First-principles data

1. breaking of the Si-O bond of SiF3-OGe(OH)3 by water with H3PO4 helping, in aqueous solution, a cluster model of SiGe's oxide, 3 additional explicit water molecules, 1 M etchant, associative mechanism: r2SCAN-D4/SMD//B3LYP-D4 (remark: this method missed its lab check) G_rel of the 5th intermediate (adduct, T = 25 °C, referenced to separated reactants) 18.8 kJ/mol